Computed values

pristine rutile TiO2(110), reaction Ti* + 2 In(CH3)3(g) → [2 In in Ti's place, with 2 CH3 adsorbed]* + Ti(CH3)4(g) at a top Ti atom (originally bonded to 5 O), 1.15 nm^2 surface supercell
functional: r²SCAN+rVV10
remark: not checked against measurements; a state may be metastable; sensitive to the slab's thickness; the new atom lies far from the old one's site
conversion reaction energy: 1.27 eV